{"formula": "Al2Au2SeS3", "sg": "C2", "xc": "GGA-PBEsol", "bulk modulus K [GPa]": 51}
{"formula": "CoSrSi", "sg": "P4/nmm", "xc": "PET-OMat-S (machine-learned potential)", "bulk modulus K [GPa]": 20}
{"formula": "SrMgAg5", "sg": "I-4m2", "xc": "PET-MAD-S 1.6 (machine-learned potential)", "bulk modulus K [GPa]": 60}
{"formula": "Al2ZrB6", "sg": "R-3m", "xc": "r²SCAN", "bulk modulus K [GPa]": 201}